- O2 on Co(0001), with oxygen at 1/2 ML: BEEF-vdW (VASP) activation energy for O₂ dissociation 0.44 eV, O₂ dissociative adsorption energy E_ads -1.71 eV, electron work function prior to the arrival of O₂ 6.56 eV
- O2 on Al(111), with oxygen at 1/4 ML: BEEF-vdW (Quantum ESPRESSO, free layers: 2, k points: 12, layers: 4) activation energy for O₂ dissociation 0.00 eV, O₂ dissociative adsorption energy E_ads -9.37 eV, electron work function prior to the arrival of O₂ 4.19 eV
- O2 on Ti(0001), with oxygen at 3/4 ML: BEEF-vdW (VASP) activation energy for O₂ dissociation 0.00 eV, O₂ dissociative adsorption energy E_ads -9.32 eV, electron work function prior to the arrival of O₂ 5.01 eV
- O₂ on the Mo(110) surface with 1/2 monolayer of preadsorbed oxygen: the mean of r2SCAN and BEEF-vdW activation energy for O₂ dissociation 0.00 eV, O₂ dissociative adsorption energy E_ads -6.91 eV, electron work function prior to the arrival of O₂ 5.30 eV